Simulation summary

## hexagonal Ti$_4$InCN$_2$ (P$\bar{6}$m2)
MACE-MPA-0 (machine-learned potential) results
bulk modulus: 204 GPa

## orthorhombic Fe$_2$YO (Imma), -1% uniaxial strain along [010]
r²SCAN results
density of states within about 0.2 eV of the Fermi level: 0.632 states/eV per atom
spin polarisation near the Fermi level: 22.39 %
largest spin moment on one atom: 2.180 μB

## orthorhombic Ca$_2$Hf$_2$S$_3$O$_3$ (Fmm2)
GW (G0W0 from r2SCAN) results
theoretical band gap: 3.21 eV

## TiPt7 (I4/mmm), +1% biaxial strain in the (001) plane
LDA results
density of states within about 0.2 eV of the Fermi level: 0.942 states/eV per atom

## monoclinic C$_4$H$_6$O$_2$ (P2$_1$/c), at 6 GPa
r2SCAN+D4 results
remark: doubtful
mean electron effective mass: 5.73 m_e

## tetragonal TiCo$_4$Al$_3$ (I4/mmm)
SevenNet-l3i5 (machine-learned potential) results
bulk modulus: 165 GPa

## tetragonal TaW$_7$ (P4/mmm)
GGA-PBEsol results
theoretical band gap: 0.00 eV

## NbCoPb (P-62m)
OFR2 results
density of states within about 0.2 eV of the Fermi level: 0.950 states/eV per atom
spin polarisation near the Fermi level: 7.67 %
largest spin moment on one atom: 0.682 μB

## LuFeSi (Pnma)
GGA-PBEsol results
volume: 15.3 Å³/atom

## trigonal PdPt$_2$NiGe$_2$ (P3m1), at 1.5 GPa
N12 results
density of states within about 0.2 eV of the Fermi level: 0.423 states/eV per atom

## triclinic BaAgAuSiTe$_3$Se (P1)
TASK results
mean electron effective mass: 0.44 m_e

## monoclinic ordered TaReS$_3$Te$_{0.5}$Se$_{0.5}$ (Cm)
PET-OMAD-S (machine-learned potential) results
remark: without LO-TO splitting
highest zone-center phonon frequency: 407 cm-1

## Na2SeS (P63mc), +0.8% biaxial strain in the (10-10) plane
LDA results
hole mass (harmonic mean over directions): 0.560 m_e
energy relative to the unstrained cell: 0.212 meV/atom
mean in-plane stress, positive in tension: 0.400 GPa

## orthorhombic Ge$_3$O$_4$ (Pbam)
r²SCAN results
theoretical smallest direct gap: 1.916 eV

## Mn3CoIn4 (P4/mmm)
SOGGA results
net magnetic moment: 1.03 μB/atom

## theta-alumina, +3.6% uniaxial strain along [100]
GGA-PBEsol results
mean electron effective mass: 0.37 m_e